Calculated properties

r²SCAN run on WY6O12 (R-3) (remark: without LO-TO splitting) finished: top zone-centre optical mode = 797 cm^-1
vdW-DF3-opt1 run on SbS (P-3m1) (remark: without LO-TO splitting) finished: top zone-centre optical mode = 264 cm^-1
rVV10 run on GeSb2Se4 (R-3m), uniaxially strained by -2.25% along [0001] (remark: without LO-TO splitting) finished: top zone-centre optical mode = 192 cm^-1
PET-MAD-S 1.6+D3(BJ) (machine-learned potential) run on SiC2N4 (Pn-3m) (remark: without LO-TO splitting) finished: top zone-centre optical mode = 2402 cm^-1
PBEsol run on CoSrS2O8 (C2/m), same cell size and shape as BaCoS2O8 (remark: without LO-TO splitting) finished: top zone-centre optical mode = 1165 cm^-1
PET-MAD-S 1.6 (machine-learned potential) run on AlMoTaTi (Pmmm) (remark: without LO-TO splitting) finished: top zone-centre optical mode = 361 cm^-1
PBEsol run on PbLaSbO6 (P312), under an applied pressure of 5 GPa (remark: without LO-TO splitting) finished: top zone-centre optical mode = 669 cm^-1
PBEsol run on K2HgSe (Fm-3m) (remark: without LO-TO splitting) finished: top zone-centre optical mode = 125 cm^-1
SOGGA run on YRb2CsI6 (R3) (remark: without LO-TO splitting) finished: top zone-centre optical mode = 159 cm^-1
PET-OMat-S (machine-learned potential) run on Tl3Pd2 (P-3m1), -0.8% equibiaxial strain in (10-10) (remark: without LO-TO splitting) finished: top zone-centre optical mode = 140 cm^-1
r²SCAN run on chromium diphosphide (P63/mmc) (remark: without LO-TO splitting) finished: top zone-centre optical mode = 596 cm^-1
HSE06 run on Tl2CuSbS4 (I-42m) (remark: without LO-TO splitting) finished: top zone-centre optical mode = 348 cm^-1
SevenNet-0 (machine-learned potential) run on ReRh2 (Cmcm) (remark: without LO-TO splitting) finished: top zone-centre optical mode = 192 cm^-1
PET-OMat-S (machine-learned potential) run on Sn3AgAu4 (Pmm2), +2% [001] uniaxial strain, lateral dimensions fixed (remark: without LO-TO splitting) finished: top zone-centre optical mode = 161 cm^-1
r²SCAN run on In2TeMoO8 (Cmmm) (remark: without LO-TO splitting) finished: top zone-centre optical mode = 778 cm^-1
PBEsol run on PbGe2 (Imm2), on the lattice of SnGe2 (remark: without LO-TO splitting) finished: top zone-centre optical mode = 270 cm^-1